Calculated properties

formula & case & method & remark & E_vac − E_VBM [eV] \\
\hline
Ge2Se3S & atomically thin sheet, cell parameters taken from Sn2Se3S & PW91 & - & 6.38 \\
indium gallium telluride (InGaTe2) & atomically thin sheet & PBEsol & doubtful & 5.26 \\
SnBiSbTe4 & atomically thin sheet, +1.5% in-plane biaxial strain & HSE06@PBE & doubtful: the step to a band edge, which was taken from another method's bands, may not hold here & 5.23 \\
HfSSe & atomically thin sheet & PBEsol+SOC & - & 5.61 \\
tungsten molybdenum selenide (WMoSe4) & atomically thin sheet & MS2 & - & 5.41 \\
lead sulfide (PbS) & atomically thin sheet & PBEsol & - & 4.41 \\
W2HfS3Se3 & atomically thin sheet & PBEsol & doubtful & 5.73 \\
Zr2SSe3 & atomically thin sheet & RPBE & - & 5.67 \\
gold bromide (AuBr) & atomically thin sheet & HSE06 & - & 6.73 \\
Cu2WS2Se2 & atomically thin sheet & HSEsol & doubtful: the step to a band edge, which was taken from another method's bands, may not hold here & 6.32 \\
CoCl2 & sheet, +2% uniaxial strain in its plane, at right angles to a shortest lattice vector & PBE & - & 6.30 \\
lead iodide (PbI2) & atomically thin sheet & r2SCAN & - & 6.69 \\
Al5InTe3Se3 & sheet, +2% biaxial strain in its plane & PBEsol & doubtful & 5.35 \\
Bi3SbTe6 & atomically thin sheet & HSE06+D3(BJ) & - & 5.52 \\
GeSc2Se2Te2 & atomically thin sheet & r2SCAN & doubtful & 6.02 \\
SrBrI & atomically thin sheet & HSEsol & doubtful & 7.79 \\